Computed values

DFT-r2SCAN run on indium aluminum oxide In₃Al₅O₁₂ (space group Ia-3d), neutral missing O atom, O-rich finished: formation energy = 5.88 eV
r2SCAN+rVV10 run on scandium indium sulfide Sc₇In₃S₁₂ (space group C2/c) finished: atomic volume = 21.8 Å^3/atom
r2SCAN+rVV10 run on intermetallic NaPt₃In₅Ga (space group P-3m1) finished: ΔE_f = -0.50 eV/atom
DFT-r2SCAN run on BaLaAlTiO₆ (space group P4₂/mmc) finished: atomic volume = 11.8 Å^3/atom